Simulation summary

r2SCAN+rVV10 run on (001) Sb4O(NO3)(PO4)3 surface (#8) finished: surface energy γ = 0.3 J m-2